Crystal  Functional  Remark  Migration barrier of the Si_Mo–V_Mo complex in the [001] direction [eV]  Migration barrier of the Si_Mo–V_Mo complex in the [35̄0] direction [eV]  Silicon interstitial or interstitialcy migration barrier in the [001] direction [eV]  Silicon interstitial or interstitialcy migration barrier in the [35̄0] direction [eV]
Si diffusion along the Σ17 (530)[001] symmetric tilt grain boundary in bcc Mo  r2SCAN meta-GGA  this method missed its lab check  1.69  2.16  1.86  2.52